With PBEsol, we obtain for the neutral silver vacancy (V_Ag) (site 4 of 5) in Ag12CuIn3 [P4/mmm, no. 123] (32-atom cell) a near-Fermi-level density of states (DOS, window half-width ≈ 0.4 eV) of 0.303 states/eV per atom.

Calculations on germanium at the gallium position (Ge_Ga) in AlGa2 [P4/mmm, no. 123] (1 in 36) with r²SCAN+rVV10 yield a near-Fermi-level density of states (DOS, window half-width ≈ 0.4 eV) of 0.353 states/eV per atom.

Calculations on chlorine at the sulfur position (Cl_S) (site 2 of 3) in HgS3Se3Zn5 [Pmm2, no. 25] (1 in 6) with PBEsol yield a computed largest energy gap near the Fermi level of 0.369 eV and a computed gap between the highest occupied and lowest unoccupied levels of 0.000 eV.

With PBEsol+SOC, we obtain for the Cu4Ni4Pd (100) surface [I4/mmm, no. 139] (7.6 Å film) a magnetization M of 0.2 μ_B/atom.

With HSE12+SOC, we obtain for a (110)-oriented slab of InSr4Zn (about 8 Å thick, with Cd for the outermost In) a near-Fermi-level density of states (DOS, window half-width ≈ 0.2 eV) of 0.749 states/eV per atom.

With r²SCAN+SOC, we obtain for the C5HfNb2Ta2 (100) surface [C2/m, no. 12] (10.6 Å film) a WF of 3.8 eV.

Calculations on S3Se2Te3Zn8 [Pm, no. 6] with optB88-vdW yield a computed largest energy gap near the Fermi level of 1.050 eV and a computed gap between the highest occupied and lowest unoccupied levels of 1.050 eV.

With TASK, we obtain for BaGa2Se4 [Cccm, no. 66] a mh* (harmonic average over directions) of 0.766 mₑ.

With SevenNet-l3i5 (machine-learned potential), we obtain for C6NbSc3Ta2 [C2/m, no. 12] a V/N of 12 A^3/atom.

With LDA, we obtain for Hg substituting for Zn (next to 2 Au, 6 Mg and 2 Zn) in Mg3Au2Zn4 [C2/m] (1 in 16) a near-Fermi-level density of states (DOS, window half-width ≈ 0.4 eV) of 0.306 states/eV per atom.

With LDA, we obtain for cadmium at the mercury position (Cd_Hg) (site 2 of 2) in BrCuHgSe [Pmma, no. 51] (1 in 8) a computed largest energy gap near the Fermi level of 0.463 eV and a computed gap between the highest occupied and lowest unoccupied levels of 0.463 eV.

With PBEsol+SOC, we obtain for a (0001)-oriented slab of Co2Ir2Ru (about 10 Å thick (on the ordered crystal's own axes)) a magnetization M of 0.5 μ_B/atom.